Calculated properties

Crystal; Symmetry; System; Functional; Remark; CBM effective mass [m_0]
CsSi; I41/acd; -; PBEsol; doubtful; 0.42
magnesium metavanadate; C2/m; -; PBE; -; 2.96
In2GeSiO7; Cm; -; r2SCAN; -; 0.32
hexagonal germania; -; +3% (0001) biaxial strain, out-of-plane dimension fixed; revPBE; -; 0.44
thortveitite-type In2Ge2O7; C2/m; at 3 GPa; revPBE; -; 0.22
Al3P2As; C2221; -; PBE; doubtful; 0.32
Ga2LuAlO6; R3; -; r2SCAN; -; 0.32
RbMg2BO3F2; R32; -; PBE; -; 0.57